r²SCAN+rVV10 run on diffusion of the pair of substitutional S and a vacancy on Ni sites along the coincidence interface of NiAl(110) with two sheets of graphene, 9:20 coincidence cell, 30° rotation, graphene strained 0.8% and -1.2% (remark: the same calculation in r2SCAN missed its lab check; an idealized interface) finished: activation energy for migration along [001] = 2.02 eV
DFT (r2SCAN) run on orthorhombic IrSi (iridium monosilicide) [No. 62], Zn in an interstitial position (Znᵢ) (remark: not checked against measurements) finished: solution energy of Zn relative to bulk Zn = 2.09 eV
r²SCAN+rVV10 run on bare Pt(111) surface, C atom (in C5H16NSi2; bonded to 3 H and Si; one of 5 alike) of reacted SiMe3(NHSiMe3) (split into C5H16NSi2 (on Pt) and CH3 (on Pt)), coverage 0.94 × 10¹⁴ cm⁻² (remark: other products may be lower) finished: d_C-H = 1.09 Å, d_C-Si = 1.88 Å, height z (z = 0 at the top heavy atom of the adsorbate-free surface) = 3.5 Å
r²SCAN+rVV10 run on p(2×2)-O/Ir(111) (0.25 ML, fcc hollow), C atom (bonded to 3 H and N; C-N 1.45 Å) of intact adsorbed AlH3(NMe3), coverage 0.98 × 10¹⁴ cm⁻² (remark: at best metastable, as a reacted form is lower) finished: shortest C–H bond length = 1.09 Å, maximum bond distance r_max(C–H) = 1.14 Å, height z (z = 0 at the top heavy atom of the adsorbate-free surface) = 1.8 Å